{"compound": "CeNi2P2", "space_group": "I4/mmm", "method": "DFT (PBEsol)", "log10 of the Kondo temperature in K": 3.3, "share of the time for which Ce's 4f shell is empty, in the Kondo model [%]": 27, "mean strength of the 4f shell's mixing over the 3 eV below the Fermi level [meV]": 128}
{"compound": "CeCo2Ge2", "space_group": "I4/mmm", "method": "DFT (PBEsol)", "log10 of the Kondo temperature in K": 3.1, "share of the time for which Ce's 4f shell is empty, in the Kondo model [%]": 23, "mean strength of the 4f shell's mixing over the 3 eV below the Fermi level [meV]": 133}